First-principles data

GGA-PBEsol predicts that the Cu-Al compound Cu2Al3 (P-3m1, trigonal) has a V/N of 14.5 Å3/atom.

r²SCAN gives Hf3TaC4 (hafnium tantalum carbide) (P4/mmm, tetragonal) an E_f of -1.06 eV per atom.

GGA-PBEsol gives Cu6TaVTe8 (copper tantalum vanadium telluride) (P-4m2, tetragonal) (remark: without LO-TO splitting) a highest-frequency Γ mode without LO–TO splitting of 296 cm⁻¹.

GGA-PBEsol gives Ca2Pd2In (Immm) (remark: without LO-TO splitting) a highest-frequency Γ mode without LO–TO splitting of 200 cm⁻¹.